Simulation summary

C6H10Cl4N4Sn (space group P-1), at 4 GPa
functional: DD-r²SCANH
theoretical E_g^dir: 3.247 eV

C4H8N10O8 (space group P-1), at 1 GPa
functional: DD-RSH-CAM
theoretical E_g^dir: 5.537 eV

MgZn3Hg2Te6 (space group C2)
functional: HSE06
theoretical E_g^dir: 1.478 eV

BaLaO2Br (space group I4mm), on the lattice of LaPbO2Br
functional: PBEsol+D3
theoretical E_g^dir: 3.513 eV

C10HgMn2O10 (space group P-1)
functional: HSE06
theoretical E_g^dir: 3.764 eV

Bi2Sb4O8BrCl (space group I4/mmm), on the lattice of In2Sb4O8BrCl
functional: evGW@r²SCAN
theoretical E_g^dir: 2.629 eV

CuLuO3 (space group Pbcm)
functional: r²SCAN-L
theoretical E_g^dir: 1.088 eV

BiLaZn2O6 (space group R-3)
functional: HSE06
theoretical E_g^dir: 3.476 eV

Al2InScN4 (space group P4/mmm)
functional: SCAN
theoretical E_g^dir: 2.741 eV

C16H6N4O4 (space group P21), at 3 GPa
functional: rVV10
theoretical E_g^dir: 1.282 eV

CClN (space group Pmmn)
functional: r²SCANh
theoretical E_g^dir: 7.253 eV

CH4N2Se (space group Pmc2_1), at 3 GPa
functional: rVV10
theoretical E_g^dir: 2.501 eV

CaAlCl5 (space group C2/c), on the lattice of CaTiCl5
functional: HISS
theoretical E_g^dir: 5.719 eV

In2S2Se (space group R-3m)
functional: CAM-B3LYP
theoretical E_g^dir: 3.883 eV

C4Cl6 (space group C2/m)
functional: rVV10
theoretical E_g^dir: 3.898 eV

BiLi2TlCl6 (space group R-3)
functional: HSE06
theoretical E_g^dir: 4.281 eV
hole effective mass (harmonic mean over directions): 0.850 m_0

4H-elemental silicon
functional: optB88-vdW
theoretical E_g^dir: 1.402 eV
expt.: Si (phase not stated): smallest direct gap = 3.4 eV (4.2 K, at the Γ point)

Cd2Mg2S3Se (space group Pmm2)
functional: HSE06
theoretical E_g^dir: 2.918 eV
median photon energy of the optical transitions: 7.371 eV

SnZnS2 (space group P63mc)
functional: HSE06
theoretical E_g^dir: 1.927 eV
hole effective mass (harmonic mean over directions): 0.607 m_0

Mg2CdZnSe4 (space group Cm)
functional: rSCAN
theoretical E_g^dir: 1.961 eV

Zn3Cd2MgTe6 (space group P3m1)
functional: HLE16
theoretical E_g^dir: 1.777 eV

carbon bisulfide (CS2) (space group P4_2/mnm)
functional: LDA
theoretical E_g^dir: 3.139 eV

C7H7ClO4 (space group P-1), at 0.5 GPa
functional: r²SCAN+D3(BJ)
theoretical E_g^dir: 3.008 eV

K2SnI6 (space group Fm-3m)
functional: HSE06
theoretical E_g^dir: 0.775 eV